Calculated properties

| Crystal | Symmetry | Case | Method | Remark | Surface energy [J/m²] | lab value |
|---|---|---|---|---|---|---|
| trigonal FeCoNi | P3m1 | (11-20)-oriented surface, 6.2 Å thick | rev-vdW-DF2 | doubtful: it includes the strain energy of another functional's geometry | 2.62 | - |
| rhombohedral NaNbO3 | R3c | (11-20)-oriented surface, 8.2 Å thick | DFT (PBEsol) | - | 1.05 | - |
| trigonal Mo3CrN4 | P-3m1 | (10-10)-oriented surface, 7.3 Å thick | r2SCAN meta-GGA | doubtful: it includes the strain energy of another functional's geometry | 2.31 | - |
| hexagonal MoRu | P-6m2 | (11-20)-oriented surface, 9.7 Å thick | PET-MAD-S 1.6 (machine-learned potential) | - | 2.83 | - |
| trigonal Hf2TiCN2 | P3m1 | (11-20)-oriented surface, 4.7 Å thick | SevenNet-0 (machine-learned potential) | - | 2.70 | - |
| rhombohedral HgMgSeTe | R3m | (11-20)-oriented surface, 13.5 Å thick | DFT (PBEsol) | doubtful: it includes the strain energy of another functional's geometry | 0.26 | - |
| rutile RhO2 | - | (1 0 0)-oriented surface, 11.2 Å thick | SevenNet-l3i5 (machine-learned potential) | - | 1.45 | - |
| monoclinic Ag3O4 | P21/c | (0 1 0)-oriented surface, 9.2 Å thick | r2SCAN+D3(BJ) | doubtful: it includes the strain energy of another functional's geometry | 1.32 | - |
| Al5P4As | I-4 | (100) surface, 4.4 Å film | DFT (PBEsol) | - | 1.24 | - |
| c-BAs | - | (1 1 0)-oriented surface, 10.2 Å thick | DFT-LDA | doubtful: it includes the strain energy of another functional's geometry | 1.83 | - |
| ZrO2 | Pca21 | (100) surface, 10.6 Å film | DFT (PBEsol) | doubtful: it includes the strain energy of another functional's geometry | 1.46 | ZrO2 (amorphous): mean surface energy 0.7 J/m² (surface enthalpy, derived from experimental data) |
| CuInSSe | P3m1 | (11-20) surface, 8.0 Å film | MS2 | doubtful: it includes the strain energy of another functional's geometry | 0.23 | - |
| tetragonal WGeSi | I4mm | (1 1 0)-oriented surface, 4.6 Å thick | rev-vdW-DF2 | doubtful: it includes the strain energy of another functional's geometry | 2.13 | - |
| hexagonal Sc2Al | P63/mmc | (10-10)-oriented surface, 4.2 Å thick | r2SCAN meta-GGA | - | 1.55 | - |
| orthorhombic NiPtGeSi | Pmn21 | (1 0 0)-oriented surface, 3.6 Å thick | MACE-MPA-0 (machine-learned potential) | - | 1.10 | - |
| tetragonal TiPt8 | I4/mmm | (0 0 1)-oriented surface, 3.9 Å thick | MEAM (force field) | - | 2.50 | - |
| orthorhombic PbSiGe2 | Pmn21 | (1 0 0)-oriented surface, 10.5 Å thick | DFT (PBE) | - | 0.65 | - |
| tetragonal La3PTe2 | I4/mmm | (1 1 0)-oriented surface, 9.5 Å thick | MACE-MPA-0 (machine-learned potential) | - | 0.44 | - |
| tetragonal ZrTiO4 | I-4m2 | (1 0 0)-oriented surface, 7.8 Å thick | DFT (PBE) | - | 0.57 | - |
| orthorhombic CoNiAl2 | Cmcm | (0 0 1)-oriented surface, 8.2 Å thick | DFT (PBE) | - | 1.70 | - |
| nickeline (NiAs) | P63/mmc | (11-20) surface, 7.2 Å film | DFT-LDA | doubtful: it includes the strain energy of another functional's geometry | 1.27 | - |
| tetragonal TaGa2Al | I-4m2 | (1 0 0)-oriented surface, 3.8 Å thick | DFT (PBEsol) | - | 1.96 | - |
| tetragonal BaSrO2 | P4/mmm | (1 1 0)-oriented surface, 5.4 Å thick | MACE-MPA-0 (machine-learned potential) | - | 0.31 | - |
| orthorhombic OsRuB4 | Pmm2 | (1 1 0)-oriented surface, 9.7 Å thick | DFT (PBEsol) | - | 2.36 | - |
| monoclinic ZrS2 | P21/c | (0 1 0)-oriented surface, 6.3 Å thick | DFT (PBEsol) | - | 1.06 | - |
| orthorhombic SrBiO2I | Cmcm | (1 0 0)-oriented surface, 5.9 Å thick | DFT (PBEsol) | - | 0.74 | - |
| orthorhombic CrSb2 | Pnnm | (0 1 0)-oriented surface, 3.4 Å thick | DFT (PBE) | not the ground state | 0.67 | - |
| rhombohedral GaAl | R-3m | (10-10)-oriented surface, 8.4 Å thick | DFT (PBE) | - | 0.59 | - |
| Bi2O2Se | I4/mmm | (101) surface, 11.1 Å film | optB88-vdW | doubtful: it includes the strain energy of another functional's geometry | 0.68 | - |
| TaNbC2 | P4/mmm | (110) surface, 4.4 Å film | RPBE | doubtful: it includes the strain energy of another functional's geometry | 1.46 | - |
| orthorhombic WMo | Cmmm | (0 1 0)-oriented surface, 8.9 Å thick | r2SCAN+SOC | doubtful: it includes the strain energy of another functional's geometry | 3.29 | - |
| monoclinic AgInSn | Cm | (0 1 0)-oriented surface, 10.6 Å thick | DFT (PBEsol) | doubtful: it includes the strain energy of another functional's geometry | 0.67 | - |